Computed values

## MoCl5 on Al/Mo(321) at an Al precoverage of 5.4 atoms/nm², periodic surface cell of 1.11 square nanometres
RPBE//rev-vdW-DF2 results
remark: the same calculation in rev-vdW-DF2 missed its lab check on clean surfaces; it may split as it lands; an adsorbed state may be short-lived; the clean surface was searched harder than the layer
E_ads − E_ads(clean surface), positive if weaker: 1.88 eV